r²SCAN+rVV10 predicts that Tl3CrSe3 (space group P21/m, No. 11) has a shear modulus μ of 15 GPa and a tensile modulus of 38 GPa. r²SCAN+rVV10 gives Zn2SbN3 (space group C2/m, No. 12) a shear modulus μ of 74 GPa and a tensile modulus of 195 GPa. DFT-r2SCAN predicts that Na13Nb4O17 (space group P-1, No. 2) has a shear modulus μ of 51 GPa and a tensile modulus of 126 GPa. DFT-r2SCAN gives Li3Zn4SbS8 (space group P-4, No. 81) a shear modulus μ of 23 GPa and a tensile modulus of 59 GPa.